First-principles data

## Cl2 Li1 Tl1 [Cmcm], -3% biaxial strain in the (010) plane
DFT-r2SCAN results
unit-cell edge length a: 3.916 Å
unit cell dimension b: 14.80 Å
cell parameter along the c axis: 6.888 Å
density: 4.696 g/cm³
average nearest-neighbor distance ⟨d_NN⟩: 2.560 Å
shortest Tl–neighbor distance in the first coordination shell: 3.236 Å

## In1 Zr3 [P6_3/mmc], on the lattice of Ti3In
DFT-HSE06 results
calculated band gap E_g: 0.0 eV

## MgZn3Te4 [P3m1]
DFT-r2SCAN results
softest optical mode frequency at q = 0 (negative if unstable): 31.72 cm-1

## Cd1 Mg1 Pb1 Te4 Zn1 [P2/m]
B3PW91 results
volume: 29 Å3/atom

## Ge2STe [Cm]
B3PW91 results
calculated band gap E_g: 1.3 eV

## S2 Se4 Ti3 [P3m1], +0.5% biaxial strain in the (0001) plane
BEEF-vdW results
volume: 23 Å3/atom

## ordered Ca0.5Sr1.5Zn [P4mm]
DFT-PBEsol results
bulk modulus B: 22 GPa

## BeMgCd2Te4 [P-42m]
DFT-PBEsol results
mean electronic dielectric constant ε_∞: 7.686
static refractive index n(0) averaged over directions: 2.772
refractive index difference n_e − n_o: 0.018

## Pt1 Ru3 Y2 [R-3m]
DFT-HSE06 results
softest optical mode frequency at q = 0 (negative if unstable): 93.00 cm-1

## B1 Ni1 Rh2 Sc1 [P4/mmm]
DFT-HSE06 results
remark: without LO-TO splitting
ω_max(Γ): 583 cm-1

## alpha-oxygen [C2/m], at 3 GPa
PBEsol+D3(BJ) results
volume: 13 Å3/atom

## In5Ga2P5As2 [R3m], at 3 GPa
PET-OMat-S (machine-learned potential) results
remark: without LO-TO splitting
ω_max(Γ): 363 cm-1

## Cs2RbIrCl6 [Fm-3m]
DFT-PBEsol results
mean electronic dielectric constant ε_∞: 3.124
static refractive index n(0) averaged over directions: 1.768
refractive index difference n_e − n_o: 0.000

## Sb3 Si1 V2 [P-4m2]
MS2 results
DOS near E_F (about ±0.2 eV): 0.433 states/eV per atom

## Cl1 N3 Pb1 [P2_1/m]
DFT-PBEsol results
remark: without LO-TO splitting
ω_max(Γ): 2085 cm-1

## Ag1 Au1 Sc1 [I4mm]
BEEF-vdW results
softest optical mode frequency at q = 0 (negative if unstable): 103.4 cm-1